Within G0W0@ωB97X-D3(BJ)//ωB97X-D3(BJ), gaseous Ta(NH2)3 (name: triamidotantalum) (remark: not checked against measurements) is found to have a binding energy of occupied level 1 (counted from the highest, with levels of like energy grouped) of 5.5 eV, a binding energy of occupied level 2 (counted from the highest, with levels of like energy grouped) of 10.0 eV, a binding energy of occupied level 3 (counted from the highest, with levels of like energy grouped) of 10.2 eV, a binding energy of occupied level 4 (counted from the highest, with levels of like energy grouped) of 13.2 eV, a binding energy of occupied level 5 (counted from the highest, with levels of like energy grouped) of 14.3 eV and a binding energy of occupied level 6 (counted from the highest, with levels of like energy grouped) of 16.5 eV.
A gain peak (mostly the rock of CH3 bonded to N; the higher in wavenumber of 2 such) in the infrared difference spectrum (after less before, reacting groups only, field normal to the surface, 20 cm-1 line width) of the step SiMe3(NMe2) → SiMe3* + NMe2* on clean GaAs(110) (supercell cross-section 1.4 nm²) was studied in r2SCAN+rVV10 (remark: the product may have lower forms), where its harmonic wavenumber equals 1262 cm-1.
The B_i-O_i defect pair in hexagonal Ru in P63/mmc (96 atoms in the defect-free supercell) was studied in PBEsol on rescaled r2SCAN geometries (remark: not checked against measurements; may not be converged with the cell's size; only an order of magnitude, with no vibrational entropy), where its log10 of the equilibrium pairing constant (the pairs' concentration over the product of the lone atoms', all per host atom, in dilute solution at 100 °C) equals 1.7 and its log10 of the equilibrium pairing constant (the pairs' concentration over the product of the lone atoms', all per host atom, in dilute solution at 400 °C) equals 1.4.
Within DD-RSH-CAM, interstitial Fe in rhombohedral Bi2Se3 in R-3m (remark: this charge state isn't settled) is found to have a distance from the Fe atom to its nearest neighbour, Se (charge +2) of 2.70 Å.